Simulation summary

When Ti<sub>Ga</sub>-O<sub>i</sub> in monoclinic gallium sesquioxide (charge 0, spin 1/2, on the Ga site with 6 O at a mean 2.00 Å, about C1 symmetry, nucleus: Ga with 4 O at 1.83 to 1.90 Å, 2.38 Å from the atom with the most spin) is calculated with HSE (remark: this charge is never the stable one), the ⁶⁹Ga quadrupole coupling constant is 24.9 MHz, the quadrupolar asymmetry parameter η<sub>Q</sub> is 0.44, the Voronoi spin population of the atom is -0.004 electrons, the s contribution to the site's PAW-sphere spin magnetisation is -0.002 electrons and the PAW-sphere p spin population of the atom is -0.004 electrons. We ran LAK on r²SCAN geometries on an In atom (bonded to 6 O; to 5 O without the defect; 3.39 Å from the defect) at an O vacancy holding two H (charge 0; as two H on metals; the missing O was bonded to 4 In; nearest metals In at 2.2 Å, In at 2.2 Å, In at 2.2 Å, In at 2.4 Å and In at 3.7 Å) in amorphous InGaO_x (In/Ga = 3/1) (remark: such values missed their lab check, which had only other elements; a learned potential made the glass) and found that its quadrupole coupling constant C_Q of ¹¹⁵In is 294 MHz. We ran transition-state theory with Eckart tunneling on PW6B95-D3(BJ)//ωB97X-D3(BJ) on the gas-phase abstraction Rh(MeCp)(chd) + Br → Rh(cyclo[C(CH2)CHCHCHCH])(chd) + HBr (chd: 1,3-cyclohexadiene) (remark: not checked against measurements) and found that its log₁₀[k<sub>∞</sub>(100 °C)/(cm³ molec⁻¹ s⁻¹)] is -10.9, its log₁₀[k<sub>∞</sub>(200 °C)/(cm³ molec⁻¹ s⁻¹)] is -11.3, its log₁₀[k<sub>∞</sub>(300 °C)/(cm³ molec⁻¹ s⁻¹)] is -11.6 and its log₁₀[k<sub>∞</sub>(400 °C)/(cm³ molec⁻¹ s⁻¹)] is -11.7. When Ru<sub>i</sub> migration in tantalum(III) nitride [No. 189] is calculated with r²SCAN (remark: not checked against measurements), the diffusion barrier along [001] is 2.49 eV and the barrier to long-range 3D migration is 2.92 eV. We ran RPBE//r²SCAN+rVV10 on the etch step *RuCl3 + *Cl → RuCl4(g) (the Ru is an adatom, and takes Cl from the terrace) on Ru(10-10) bearing 6.5 terrace Cl per nm² (0.92 nm² surface cell) (remark: not checked against measurements; its electronic state is in doubt; r2SCAN+rVV10's magnetism here may be an artefact) and found that its activation energy barrier is 0.48 eV and its reverse activation energy from the adsorbed products is 0.17 eV. When the reaction Mo(CH2CHCH2)(CO)2* → Mo(CO)2* + CH2CHCH2* on Mo(111) is calculated with harmonic transition-state theory on rev-vdW-DF2 (remark: this method missed its lab check on barriers; the barrier may be far too high, as the path may not begin at the reactant's lowest pose), the log₁₀ of the forward rate constant k<sub>f</sub> (s⁻¹) at 200 °C is 6.6, the log₁₀ of the forward rate constant k<sub>f</sub> (s⁻¹) at 300 °C is 8.0, the log₁₀ of the forward rate constant k<sub>f</sub> (s⁻¹) at 400 °C is 8.9 and the common logarithm of the rate constant of the back reaction in s⁻¹ per site, at 300 °C and unit coverages is 10.4. We ran r²SCAN+rVV10 on H<sub>Sb</sub> in Al<sub>2</sub>SbAs [No. 115] (ordered alloy) and found that its nearest-neighbor H-Al distance (charge state 0) is 1.86 angstrom and its off-center displacement of H (charge state 0) is 1.43 angstrom. We ran r²SCAN on ruthenium monosilicide [No. 221] (pure shear stress on the (112) plane in the [11-1] direction) (remark: past the first instability in r2SCAN) and found that its lowest Christoffel eigenvalue ρv² over all propagation directions at 14% shear strain is 47.7 GPa and its lowest Christoffel eigenvalue ρv² over all propagation directions at 21% shear strain is 17.3 GPa. We ran HISS on an O vacancy with added H and OH near the interface of Si4O5N2 on Si(001) (0.3 Å into the amorphous Si4O5N2 from interface 1) (remark: one site in one model; shallow levels aren't counted; a lower structure may be missing; its depth differs with its charge) and found that its single stable charge state over the full range of E<sub>F</sub> in the Si gap is 0.00 e. When Pt<sub>Ga</sub> in zincblende gallium monoarsenide (charge +1, spin 1, about Cs symmetry, nucleus: As with 1 Pt at 2.44 Å and 3 Ga at 2.47 to 2.48 Å, 2.44 Å from the atom with the most spin) is calculated with PBEsol on HSE06 geometries (remark: the ground state is unsure; sensitive to the k-mesh), the arsenic-75 quadrupolar coupling constant C<sub>Q</sub> is 23.0 MHz and the Voronoi spin population of the atom is 0.212 electrons. When an O atom (bonded to 1 In and 3 Zn at 1.98 to 2.17 Å) in amorphous InZnO_x (In/Zn = 1/5) (non-defective cell, melt-quench realization 3) is calculated with r²SCAN with semicore states (remark: such values missed their lab check; a learned potential made the glass), the ¹⁷O NMR quadrupolar coupling parameter C_Q is 1.31 MHz. When an O atom (neighbours Ga at 1.88 Å (which has 5 O), Ga at 1.98 Å (6 O), In at 2.18 Å (5 O), In at 2.50 Å (4 O); 2.75 Å from the defect) at an O vacancy (charge 0; the missing O was bonded to 4 In; nearest metals In at 1.6 Å, In at 2.2 Å, In at 2.2 Å, In at 2.6 Å and In at 3.6 Å) in amorphous InGaO_x (In/Ga = 2/1) (broadened by 1 eV, energy scale aligned to the experimental peak of ZnO) is calculated with r²SCAN with a full core hole (remark: not checked against measurements; a learned potential made the glass), the absolute height of the 1st of 2 peaks in the oxygen K-edge absorption spectrum is 0.96 Mb and the O K-edge XANES peak height (absolute cross section, 2nd of 2 peaks) is 0.79 Mb.